crystal, symmetry, system, functional, result
AcVO4, I41/amd, temperature: 1200, "PET-MAD corrected by r²SCAN, by classical dynamics", linear thermal expansivity α averaged over 300–1200 K in molecular dynamics with a DFT-corrected ML force field 3.4 ppm/°C
KBC5, "I-4m2, #119", -, r²SCAN, net magnetic moment μ 0.00 μB per atom
scandium beryllium carbide Sc2Be3C3, "P3m1, #156", -, r²SCAN, net magnetic moment μ 0.00 μB per atom
elpasolite Rb2NaBiF6, -, -, HSEsol, formation energy from the elements -2.70 eV atom⁻¹